Computed values

Crystal	Space group	Case	Method	Remark	M<sub>tot</sub> per cell [Bohr magnetons]	Largest on-site spin moment [Bohr magnetons]
In3GaTeSe3	P3m1	Bi substituting for Se (site 3 of 3), 1 in 12	PBE+D3(BJ)	doubtful: the moment doesn't fit the electron count, so bands are partly filled on this k-mesh	0.752	0.073
Cu2 Ga1 In1 O4	P-3m1	neutral Ga monovacancy (V<sub>Ga</sub>), simulation box of 32 atoms	DFT (LDA)	-	3	0.271
Sb2 Te3	R-3m	neutral Te on the Sb site (Te<sub>Sb</sub>), 35-atom supercell at -1% (0001) epitaxial strain	PBE+D3(BJ)	doubtful	0.047	0.005
chalcopyrite LiInTe<sub>2</sub>	I-42d	neutral Te on the In site (Te<sub>In</sub>), simulation box of 32 atoms	hybrid DFT (HSE06)	doubtful	1	0.335
Cd1 Mg2 O3	I-4m2	neutral Mg monovacancy (V<sub>Mg</sub>), simulation box of 30 atoms	DFT-PBE	-	2	0.366
La5YO9	P3m1	neutral La vacancy (site 2 of 5), 45-atom cell	DFT-PBE	-	3	0.244
Cl1 Ga1 Te1	-	Sn replacing Ga (Sn<sub>Ga</sub>) in a sheet, 1/12 substitution	r2SCAN+D3(BJ)-ATM	-	1	0.156
Ga2 O6 Zn3	R3m	N replacing O (N<sub>O</sub>) (site 5 of 6), 16.7% N substitution	DFT-PBE	-	0.959	0.542
Al2 As1 P1	Pm	S replacing P (S<sub>P</sub>) (site 1 of 3), 16.7% S substitution	DFT (r2SCAN)	doubtful	0.404	0.016
Al1 Ga2 In1 O6	R3	Pb replacing Al (Pb<sub>Al</sub>), 1/4 substitution	DFT (r2SCAN)	-	0.925	0.238
Cs2SnSe3	C2/m	Sr substituting for Cs (7-fold site), 8.33% Sr	DFT-PBEsol	-	0.979	0.175
Al1 Ga1 O3	P2<sub>1</sub>	N replacing O (N<sub>O</sub>) (next to 1 Al and 2 Ga), 16.7% N substitution	r2SCAN+rVV10	-	1	0.597